We ran hybrid DFT (HSE06) on Cu2ZnSiTe2Se2 (space group P1) and found that its excess enthalpy over a mechanical mixture of P1 Cu2ZnSiTe4 and P1 Cu2ZnSiSe4 is 13.84 meV/atom.

When Zn2Cu4Si2Te7Se (space group P1, #1) is calculated with hybrid DFT (HSE06), the excess enthalpy over a mechanical mixture of P1 Cu2ZnSiTe4 and P1 Cu2ZnSiSe4 is 9.384 meV/atom.